Simulation summary

C₁₇H₁₇BrO₃ in No. 2 by r2SCAN+rVV10 -> effective hole mass 6° away from the [110] direction 4.1 mₑ, effective hole mass 11° away from the [11̄0] direction 7.9 mₑ
Gd₁₁O₂₄Y₅ in No. 5 by r²SCAN -> mh* (12° from a) 7.1 mₑ, hole effective mass at 12° from the normal to the ab plane 7.7 mₑ, b-axis hole mass mh,b 9.8 mₑ
Cl₆CsPbTb in No. 149 by r2SCAN+rVV10 -> m* of holes parallel to the (001) plane 5.9 mₑ, hole effective mass along the c axis 20 mₑ
CsLi2As in Pmmn by r2SCAN+rVV10 -> hole mass along the a-axis 0.27 mₑ, b-axis hole mass mh,b 0.83 mₑ
Gd3NSe3 in Pnma by r²SCAN -> hole effective mass along the c axis 0.74 mₑ, b-axis hole mass mh,b 1.7 mₑ, hole mass along the a-axis 1.8 mₑ
HfMnO₆Pt in No. 102 by r2SCAN+U -> m* of holes parallel to the (001) plane 2.4 mₑ, hole effective mass along the c axis 17 mₑ
BaO₂Rb₂ in No. 14 by r2SCAN+rVV10 -> hole effective mass along the c axis 9.4 mₑ, b-axis hole mass mh,b 10 mₑ, hole effective mass perpendicular to the bc plane 28 mₑ
BrNSr₂ in No. 194 by r2SCAN+rVV10 -> m* of holes parallel to the (001) plane 10 mₑ
YInSn2Br8 in P2/m by r2SCAN+rVV10 -> b-axis hole mass mh,b 0.42 mₑ, effective hole mass 6° away from the [101] direction 1.1 mₑ, effective hole mass 9° away from the [101̄] direction 3.1 mₑ
C₈H₃₂Mg₂N₂O₂₄ in No. 2 by r2SCAN+rVV10 -> mh* (2° from a) 9.2 mₑ, effective hole mass along a direction 12 degrees from the crystallographic b axis 32 mₑ
Ba2VO3(PO4) in Cm by r²SCAN -> hole effective mass at 5° from the normal to the ab plane 10 mₑ, b-axis hole mass mh,b 12 mₑ
Ba₃O₄Pt in No. 139 by r²SCAN -> m* of holes parallel to the (001) plane 3.5 mₑ, hole effective mass along the c axis 12 mₑ
AtBr₄K in No. 140 by r2SCAN+rVV10 -> m* of holes parallel to the (001) plane 14 mₑ, hole effective mass along the c axis 8.0 mₑ
B₂O₁₂Pb₆W in No. 63 by r2SCAN+rVV10 -> hole mass along the a-axis 0.64 mₑ, hole effective mass along the c axis 1.1 mₑ, b-axis hole mass mh,b 2.5 mₑ
C₁₄H₁₀Cl₂Fe₂O₄Si in No. 15 by r2SCAN+rVV10 -> hole effective mass mh* at 17° from [001] 15 mₑ, b-axis hole mass mh,b 28 mₑ
Tl2ZnMnBr6 in I4 by r2SCAN+U+rVV10 -> m* of holes parallel to the (001) plane 2.1 mₑ, hole effective mass along the c axis 3.0 mₑ
Gd₂O₆W in No. 13 by r²SCAN -> b-axis hole mass mh,b 3.7 mₑ, hole mass along the a-axis 16 mₑ
LiNbSSe in No. 164 by r²SCAN -> m* of holes parallel to the (001) plane 0.57 mₑ, hole effective mass along the c axis 0.77 mₑ
BrClSSn₂ in No. 13 by r2SCAN+rVV10 -> hole effective mass perpendicular to the bc plane 0.16 mₑ, b-axis hole mass mh,b 0.47 mₑ, hole effective mass along the c axis 0.90 mₑ
Li₄O₆PdSb in No. 5 by r²SCAN -> b-axis hole mass mh,b 5.0 mₑ, hole effective mass at 19° from the normal to the ab plane 7.6 mₑ, mh* (19° from a) 18 mₑ
C₂H₁₈MgN₂O₁₂S₂ in No. 2 by r2SCAN+rVV10 -> effective hole mass 6° away from the [110] direction 14 mₑ, effective hole mass 9° away from the [11̄0] direction 23 mₑ
Br₈Cs₃K₄Rb in No. 166 by r2SCAN+rVV10 -> m* of holes parallel to the (001) plane 3.9 mₑ, hole effective mass along the c axis 3.7 mₑ
NiSiF₆·6H₂O in No. 148 by r2SCAN+U+rVV10 -> m* of holes parallel to the (001) plane 10 mₑ, hole effective mass along the c axis 16 mₑ
CsFSe₂Zr in No. 11 by r2SCAN+rVV10 -> b-axis hole mass mh,b 0.18 mₑ, hole effective mass along the c axis 3.2 mₑ
Co₃O₈Ti in No. 186 by r2SCAN+U -> m* of holes parallel to the (001) plane 18 mₑ, hole effective mass along the c axis 19 mₑ
MnNa₃O₈Rh₃ in No. 166 by r2SCAN+U -> m* of holes parallel to the (001) plane 3.6 mₑ, hole effective mass along the c axis 6.8 mₑ
Rb2KBi in P63/mmc by r2SCAN+rVV10 -> m* of holes parallel to the (001) plane 3.0 mₑ, hole effective mass along the c axis 2.9 mₑ
Cl₄NbOTl in No. 61 by r2SCAN+rVV10 -> b-axis hole mass mh,b 0.75 mₑ, hole mass along the a-axis 3.4 mₑ, hole effective mass along the c axis 4.4 mₑ
Br₇Cu₂Pb₂ in No. 12 by r2SCAN+rVV10 -> mh* (12° from a) 3.2 mₑ, b-axis hole mass mh,b 5.8 mₑ, hole effective mass at 12° from the normal to the ab plane 8.1 mₑ
NaAgMnBr6 in P312 by r2SCAN+U+rVV10 -> m* of holes parallel to the (001) plane 9.8 mₑ, hole effective mass along the c axis 12 mₑ
Li₂NaSe₄U in No. 139 by r²SCAN -> m* of holes parallel to the (001) plane 0.81 mₑ, hole effective mass along the c axis 0.61 mₑ
CaMo2O4 in Cm by r2SCAN+U -> b-axis hole mass mh,b 1.9 mₑ, hole mass along the a-axis 8.0 mₑ